With PBEsol on HSE06 geometries, we obtain for a defect pair of substitutional Zn and Cu in an interstitial position in diamond cubic Si (space group #227) (charge state 0, total spin 1/2, point group approx. Cs) a net spin on all the Cu atoms of 0.05 electrons, a net spin on all the Si atoms of 0.89 electrons and a net spin on all the Zn atoms of 0.07 electrons.
Calculations on interstitial C in 4H-SiC (space group P63mc) (in its lowest form at each charge) with HSE06 (remark: not checked against measurements) yield a lowest principal value of the elastic dipole (positive if it expands the crystal) (charge +1, Fermi level at the valence band top) of 7.5 eV, a middle principal value of the elastic dipole (positive if it expands the crystal) (charge +1, Fermi level at the valence band top) of 17.0 eV and a highest principal value of the elastic dipole (positive if it expands the crystal) (charge +1, Fermi level at the valence band top) of 26.7 eV.
Calculations on the reaction Pb* + 2 F* + 2 Hhfac(g) → Pb vacancy + Pb(hfac)2(g) + 2 HF(g) at a top Pb atom (originally bonded to 7 F) on β-PbF2(111) (1.35 nm² cell) with rev-vdW-DF2//r2SCAN+rVV10 (remark: r2SCAN+rVV10 missed its lab check on which materials etch; the vacancy's form may be peculiar to r2SCAN+rVV10) yield an overall reaction energy per atom removed of 2.68 eV.
Calculations on a Si dangling bond (backed by two Ge and one Si) near the interface of HfO2/SiO2 on Si0.75Ge0.25(001) strained to Si (0.6 Å into the Si0.75Ge0.25 from interface 4, the lower (001) face of Si0.75Ge0.25 against SiO2, total charge +1, reaction: Si-H + H on an anion → bare Si + H2) with HISS (remark: one path at one site in one model; an end point may not be fully relaxed; the same calculation in HSE06 missed its lab check) yield an energy of the initial state relative to the neutral dangling bond alone, H2 in the gas and a hole at the valence edge of Si0.75Ge0.25 of 0.35 eV and an energy of the transition state relative to the neutral dangling bond alone, H2 in the gas and a hole at the valence edge of Si0.75Ge0.25 of 0.92 eV.
Calculations on an O atom (of a hydroxyl; neighbours Zn at 2.01 Å (which has 4 O), Ga at 2.09 Å (5 O), In at 2.25 Å (6 O); H at 0.990 Å; 0.99 Å from the defect) at interstitial H (charge -1; as a hydroxyl; nearest metals Zn at 2.4 Å, Ga at 2.4 Å, Ga at 2.5 Å, Ga at 2.6 Å and In at 2.7 Å) in InGaZnO4 in a low-density amorphous state at 5.53 g/cm³ with r2SCAN ΔSCF (remark: a learned potential made the glass; metals trap two of the electrons, and in HSE06 such forms are almost never as stable as charge +1; includes a lasting rearrangement of the glass; without the cell's charged background, about 0.2 eV higher per unit of positive charge) yield a core-level O 1s binding-energy shift (relative to its element's mean in the defect-free film) of 0.99 eV.
Calculations on an O atom (neighbours Ga at 1.93 Å (which has 4 O), In at 2.08 Å (5 O), In at 2.22 Å (6 O), In at 2.32 Å (6 O); 2.05 Å from the defect) at an O vacancy (charge +2; the missing O was bonded to 4 In; nearest metals In at 2.1 Å, In at 2.2 Å, In at 2.5 Å, In at 2.7 Å and Ga at 3.7 Å) in In-Ga-O in the amorphous phase (In:Ga at. ratio 1:1) with LAK ΔSCF on r2SCAN geometries (remark: not checked against measurements; a learned potential made the glass; without the cell's charged background, about 0.2 eV higher per unit of positive charge) yield a core-level O 1s binding-energy shift (relative to its element's mean in the defect-free film) of 0.52 eV.
With BEEF-vdW on rescaled rev-vdW-DF2 geometries, we obtain for substitutional Ru at a top-layer Si site of the Si-terminated tetragonal MoSi2(112) surface (Ru shifts off the site during geometry optimization) (remark: the same calculation in rev-vdW-DF2 missed its lab check on pure metals) a substitution energy (Ru taken from solid Ru, Si returned to solid Si) of 1.27 eV and a segregation energy (from the like site 4.4 Å deep, negative if this site is favored) of -1.25 eV.
Calculations on the gas-phase ion-pair formation e⁻ + HfF2(NMe2) → HfF(NMe2)⁺ + F⁻ + e⁻ with CCSD(T)//ωB97X-D3(BJ) (remark: not checked against measurements) yield a thermochemical threshold energy at 0 K of 9.96 eV.
Calculations on HfCp(NMe2)3 adsorbed on bare monoclinic HfO2(-111) (molecular adsorbate, areal density 0.76 nm⁻²) with RPBE-D3//r2SCAN+rVV10 (remark: not checked against measurements) yield an adsorption energy (negative if bound) of -2.21 eV.
With PBEsol on r2SCAN+rVV10 geometries, we obtain for tetragonal (P4mm) PbZr0.5Ti0.5O3(001) sandwiched between NiO2-terminated LaNiO3(001) electrodes under short-circuit conditions (17 cation planes thick, ending in PbO, ordered alloy, cubic perovskite LaNiO3 strained to fit the film, abrupt single-domain model) (remark: the same calculation in HSE06 missed its lab check; the electrode is strained by up to 5.1%; sensitive to spin; carriers spilled into the film in r2SCAN+rVV10, so barriers and fields reflect a pinned band edge, not the interface) an electron barrier (interface that the polarization points away from) of 2.61 eV, an electron barrier (interface that the polarization points toward) of 1.52 eV, a hole barrier (interface that the polarization points away from) of -0.19 eV and a hole barrier (interface that the polarization points toward) of 0.89 eV.
Calculations on an In atom (with a share of the trapped electrons; neighbours O at 2.14, 2.22, 2.23, 2.25 and 2.32 Å; nearest metal In at 2.94 Å; 2.48 Å from the defect) at interstitial H (charge -1; as a hydroxyl; nearest metals In at 2.5 Å, In at 2.5 Å, In at 2.6 Å, In at 2.8 Å and In at 2.8 Å) in amorphous In2O3 with LAK on r2SCAN geometries (remark: such values missed their lab check, which had only other elements; a learned potential made the glass; it may ionize in a larger cell; metals trap two of the electrons, and in HSE06 such forms are almost never as stable as charge +1; includes a lasting rearrangement of the glass) yield a quadrupole coupling C_Q of ¹¹⁵In of 196 MHz and a field-gradient asymmetry η of 0.16.
With r2SCAN+rVV10, we obtain for a free-standing (110) film of 6 cation layers cut from tetragonal (P42/nmc) ZrO2 (indexed on a 3.6 × 3.6 × 5.2 Å cell, with 1 HF taken up on each face per 26 Å² cell) (remark: the same calculation in HSE06 missed its lab check; it may have no barrier to the lower form; sensitive to the arrangement of H; only metastable; the k-mesh can miss a band edge) an ionisation energy (from the bulk band edge, mean of both faces) of 8.05 eV.